Simulation summary

We ran LDA on the (001) face of Al8Ga2V (P-1, triclinic) (film 13.9 angstroms in thickness) and found that its WF is 4.43 eV.
When the (100) surface of CaZnGa3 (I-4m2) (4.2 Å film) is calculated with PBEsol, the WF is 3.91 eV.
We ran HSE06 on the (100) surface of Co8Al (I4/mmm) (11.1 Å film) and found that its WF is 4.01 eV.
We ran r2SCAN on the (110) face of YMg3Ca2 (P4/mmm, tetragonal) (film 8.1 angstroms in thickness) and found that its WF is 3.30 eV.
We ran AM05 on the (11-20) face of In2Mg2Ca2Ba (R-3m, rhombohedral) (film 10.2 angstroms in thickness) and found that its WF is 2.46 eV.
We ran PBEsol on the (001) surface of MnNi2 (I41/amd) (16.2 Å film) and found that its WF is 4.69 eV.
When the (311) face of MoNb (Fd-3m, cubic) (film 7.7 angstroms in thickness) is calculated with PBEsol, the WF is 3.97 eV.
We ran r2SCAN on a (001) film of Zn3Cu2Au4 (slab thickness of about 12 Å, indexed in the ordered cell, Au atoms nearest the surface replaced with Pd) and found that its WF is 4.53 eV.
We ran HSE06 on a (10-10) film of AlAg5 (~9 Å slab cut parallel to {11-20} of the hexagonal parent structure, with Au occupying the outermost Ag sites) and found that its WF is 4.84 eV.
When the (010) face of AuPtHf2 (P21/m, monoclinic) (film 8.7 angstroms in thickness) is calculated with LDA, the WF is 3.97 eV.
We ran PBEsol+SOC on the (100) face of AlAg2Co3 (C2/m, monoclinic) (film 4.1 angstroms in thickness) and found that its WF is 4.30 eV.
We ran r2SCAN on a sheet of HfTaS2Se2 and found that its WF is 5.04 eV.
We ran HSE06 on the (100) surface of ZrCoSi (Pnma) (16.0 Å film) and found that its WF is 4.78 eV.
We ran HSEsol on the (11-20) surface of Ru2Co3Ni (P3m1) (7.8 Å film) (remark: doubtful) and found that its WF is 4.34 eV.
When the (100) face of LaTeSe2O (P4/nmm, tetragonal) (film 8.2 angstroms in thickness) is calculated with PBEsol, the WF is 4.55 eV.
When a (10-10) film of AuPdSb2 (thickness of about 15 Å, with substitution of the outermost Sb by Bi) is calculated with TASK, the WF is 3.84 eV.